Simulation summary

formula  case  method  remark  ⁷¹Ga quadrupole coupling constant (C_Q) [MHz]
amorphous InGaZnO4  Ga atom (bonded to 4 O; 3.49 Å from the defect) at an O vacancy holding two H (charge 0; as two H on metals; the missing O was bonded to 2 Ga and 1 Zn; nearest metals Ga at 1.7 Å, Ga at 1.9 Å, Zn at 2.0 Å, Zn at 3.8 Å and In at 3.9 Å)  HSE06 on r2SCAN geometries  such values missed their lab check; a learned potential made the glass  11.4